Computed values

Task: estimate the r2SCAN+rVV10 result for Ba2Se2SnTe2 (space group P2_1/m).
Answer: modulus of rigidity (G) 14.5 GPa, modulus of elasticity 37.3 GPa, Poisson's ratio 0.28, crystal density 5.43 g cm⁻³, B 28.8 GPa and A^U 1.1

Task: estimate the r2SCAN+U result for Na3Fe2SbO6 (space group C2/m).
Answer: modulus of rigidity (G) 38.5 GPa, modulus of elasticity 103 GPa, Poisson's ratio 0.34, crystal density 4.84 g cm⁻³, B 105 GPa and A^U 6.0

Task: estimate the r2SCAN result for Cu3Se4Si (space group I-42m).
Answer: modulus of rigidity (G) 26.8 GPa, modulus of elasticity 71.8 GPa, Poisson's ratio 0.34, crystal density 5.41 g cm⁻³, B 74.9 GPa and A^U 0.91

Task: estimate the r2SCAN result for C3Sc2V (space group Pbam).
Answer: modulus of rigidity (G) 127 GPa, modulus of elasticity 311 GPa, Poisson's ratio 0.23, crystal density 4.29 g cm⁻³, B 189 GPa and A^U 0.12

Task: estimate the r2SCAN result for BaNd2O5Pd (space group P4/mbm).
Answer: modulus of rigidity (G) 60.5 GPa, modulus of elasticity 158 GPa, Poisson's ratio 0.30, crystal density 7.51 g cm⁻³, B 134 GPa and A^U 0.24

Q: What does r2SCAN give for Rb2AlF5 (space group P4/mmm)?
A: The modulus of rigidity (G) is 18.2 GPa, the modulus of elasticity is 45.4 GPa, the Poisson's ratio is 0.25, the crystal density is 3.37 g cm⁻³, the B is 27.8 GPa and the A^U is 1.2.

Q: What does r2SCAN give for La2NiRhSi4 (space group Amm2)?
A: The modulus of rigidity (G) is 58.6 GPa, the modulus of elasticity is 150 GPa, the Poisson's ratio is 0.28, the crystal density is 6.16 g cm⁻³, the B is 111 GPa and the A^U is 0.31.

Q: What does r2SCAN give for A15 HgTi3 (space group Pm-3n)?
A: The modulus of rigidity (G) is 77.0 GPa, the modulus of elasticity is 191 GPa, the Poisson's ratio is 0.24, the crystal density is 8.25 g cm⁻³, the B is 122 GPa and the A^U is 0.08.

Task: estimate the r2SCAN result for Mn2Si (space group I4/mmm).
Answer: modulus of rigidity (G) 90.0 GPa, modulus of elasticity 216 GPa, Poisson's ratio 0.20, crystal density 6.38 g cm⁻³, B 115 GPa and A^U 1.6
When Mn2Si (phase not stated) is measured, the density is 6.2 g/cm³ (288 K).

Task: estimate the r2SCAN result for Sc3Mg4Au4 (space group Immm).
Answer: modulus of rigidity (G) 30.6 GPa, modulus of elasticity 81.7 GPa, Poisson's ratio 0.33, crystal density 7.60 g cm⁻³, B 81.8 GPa and A^U 0.17

Task: estimate the r2SCAN+U result for CoO14S2Sm2Te2 (space group P-1).
Answer: modulus of rigidity (G) 24.7 GPa, modulus of elasticity 62.8 GPa, Poisson's ratio 0.27, crystal density 5.05 g cm⁻³, B 37.5 GPa and A^U 3.3

Q: What does r2SCAN+U give for O24P6Ta3W (space group R3)?
A: The modulus of rigidity (G) is 41.2 GPa, the modulus of elasticity is 102 GPa, the Poisson's ratio is 0.23, the crystal density is 4.43 g cm⁻³, the B is 62.1 GPa and the A^U is 1.5.

Q: What does r2SCAN give for Cu6NiRhSr2 (space group R-3)?
A: The modulus of rigidity (G) is 28.4 GPa, the modulus of elasticity is 76.9 GPa, the Poisson's ratio is 0.35, the crystal density is 6.77 g cm⁻³, the B is 87.1 GPa and the A^U is 1.3.

Task: estimate the r2SCAN+rVV10 result for C4H20B20Te4 (space group P-1).
Answer: modulus of rigidity (G) 7.0 GPa, modulus of elasticity 17.5 GPa, Poisson's ratio 0.25, crystal density 2.46 g cm⁻³, B 11.1 GPa and A^U 2.0

Q: What does r2SCAN give for CaO6TeTi (space group P-31c)?
A: The modulus of rigidity (G) is 54.0 GPa, the modulus of elasticity is 139 GPa, the Poisson's ratio is 0.29, the crystal density is 4.48 g cm⁻³, the B is 99.5 GPa and the A^U is 0.92.

Q: What does r2SCAN give for BPtV (space group Cmcm)?
A: The modulus of rigidity (G) is 96.2 GPa, the modulus of elasticity is 257 GPa, the Poisson's ratio is 0.34, the crystal density is 12.7 g cm⁻³, the B is 259 GPa and the A^U is 3.3.